| Formula | Space group | Case | Method | Remark | Substitution energy [eV] |
|---|---|---|---|---|---|
| TiSi3O8 | Immm, #71 | As-for-O substitution (site 2 of 3), on 1 of 24 sublattice sites | PW91 | doubtful: it includes the strain energy of another functional's geometry | 9.17 |
| trigonal selenium | - | Sb at a substitutional site, on 1 of 27 sublattice sites | PET-OMat-S+D3(BJ) (machine-learned potential) | - | 0.09 |
| In6P5As | P1, #1 | Se-for-P substitution (site 4 of 5), on 1 of 10 sublattice sites | MS2 | doubtful: it includes the strain energy of another functional's geometry | 0.23 |
| Si4CGe3 | P1, #1 | N-for-C substitution, on 1 of 4 sublattice sites | MACE-MPA-0 (machine-learned potential) | - | -1.44 |
| zeta′-Au5Sn | - | In-for-Sn substitution, on 1 of 4 sublattice sites | r2SCAN meta-GGA | doubtful | -0.40 |
| Al3P2As | P3m1, #156 | Sb-for-P substitution (site 4 of 4), on 1 of 16 sublattice sites | PBE+D3(BJ) | - | 1.44 |
| NiAs-type palladium monotelluride | - | In-for-Pd substitution, on 1 of 16 sublattice sites | SevenNet-0 (machine-learned potential) | - | 0.41 |
| perovskite potassium magnesium trifluoride | Pm-3m, #221 | Ga-for-Mg substitution, on 1 of 8 sublattice sites | MACE-MPA-0 (machine-learned potential) | - | 4.37 |
| sodium zinc antimonide | P4/nmm, #129 | Ga-for-Zn substitution, on 1 of 8 sublattice sites | GGA-PBEsol | - | 0.16 |
| CoNiCu2Al6 | P3m1, #156 | Au-for-Cu substitution (next to 8 Al and 3 Co), on 1 of 6 sublattice sites | DFT-LDA | doubtful: it includes the strain energy of another functional's geometry | -0.28 |
| GeSi3C3Sn | P3m1 | Sb substituting for Ge, 1 in 4 | DFT-LDA | doubtful | 1.23 |
| CoAg3Al6 | P3m1, #156 | Cd-for-Al substitution (next to 1 Co), on 1 of 18 sublattice sites | optB88-vdW | doubtful: it includes the strain energy of another functional's geometry | 0.24 |
| InGaAl2N4 | P-42m, #111 | Sn-for-Ga substitution, doped at 1 in 4, biaxially strained by +1% in the (001) plane | r2SCAN meta-GGA | - | 2.82 |
| MoSiC2 | P-4m2, #115 | In-for-Mo substitution, on 1 of 8 sublattice sites | GGA-PBEsol | - | 0.01 |
| In6PAs3Sb2 | P3m1 | Cd substituting for In (site 1 of 6), 1 in 18 | GGA-PBE | doubtful | 0.48 |
| C15 HfV2 | Fd-3m, #227 | Mn-for-Hf substitution, on 1 of 8 sublattice sites | r2SCAN meta-GGA | - | 0.85 |
| HfZrN2 | Pmma | Cl substituting for N (next to 4 Hf and 2 Zr), 1 in 16 | GGA-PBE | doubtful: it includes the strain energy of another functional's geometry | 4.18 |
| CdBeSeTe | P3m1, #156 | Br-for-Te substitution, on 1 of 9 sublattice sites | SevenNet-0 (machine-learned potential) | - | -0.34 |
| ScInO3 | R3c, #161 | Ti-for-In substitution, on 1 of 8 sublattice sites | SevenNet-l3i5+D3(BJ) (machine-learned potential) | - | -3.34 |
| lithium zinc antimonide | Pmmn, #59 | Sr-for-Li substitution, doped at 1 in 8, biaxially strained by +0.5% in the (100) plane | LAK | doubtful: it includes the strain energy of another functional's geometry | -0.29 |
| TiCoNiSi6 | Cm, #8 | Cu-for-Ni substitution, on 1 of 4 sublattice sites | r2SCAN meta-GGA | doubtful: it includes the strain energy of another functional's geometry | 1.59 |
| Sn3SiGe4 | Cm, #8 | In-for-Sn substitution (site 1 of 3), on 1 of 12 sublattice sites | PET-MAD-S 1.6 (machine-learned potential) | - | 0.07 |
| GeSi7 | Pm, #6 | P-for-Si substitution (site 1 of 7), on 1 of 28 sublattice sites | r2SCAN meta-GGA | - | 0.40 |
| spinel MgRh2O4 | - | Au-for-Mg substitution, on 1 of 8 sublattice sites | GGA-PBE | - | 5.91 |
| ScInN2 | R-3m | Hf substituting for Sc, 1 in 7 | GGA-PBE | doubtful: it includes the strain energy of another functional's geometry | 1.12 |
| gamma-GaSe | R3m | Bi substituting for Se (site 2 of 2), 1 in 14 | PBE+D3(BJ) | - | 2.02 |
| stishovite (silicon dioxide) | - | Al-for-Si substitution, on 1 of 8 sublattice sites | PET-OMAD-S (machine-learned potential) | - | 1.45 |
| PdCoSi4 | P4/mmm, #123 | Fe-for-Pd substitution, on 1 of 4 sublattice sites | LAK | doubtful: it includes the strain energy of another functional's geometry | 0.47 |
| HfSeTe | - | P-for-Se substitution in a sheet, on 1 of 12 sublattice sites | GGA-PBEsol | - | 1.26 |
| YSc7N8 | P2/m, #10 | C-for-N substitution (site 2 of 4), on 1 of 16 sublattice sites | GGA-PBE | doubtful: it includes the strain energy of another functional's geometry | 4.09 |
| LaHg | P4/mmm, #123 | Ga-for-Hg substitution, doped at 1 in 16, biaxially strained by +3% in the (001) plane | DFT-LDA | doubtful: it includes the strain energy of another functional's geometry | 0.16 |
| Mg3Zn2O5 | R-3m, #166 | Al-for-Zn substitution, on 1 of 8 sublattice sites | MACE-MPA-0 (machine-learned potential) | - | -1.87 |